Computed values

compound  theory  remark  surface migration energy by the hopping mechanism, easiest direction [eV]  surface exchange barrier [eV]
a single Ta adatom on Cu(100) under 1.5% of biaxial tension  DFT-PBEsol  not checked against measurements; functionals disagree on its spin  0.810  0.357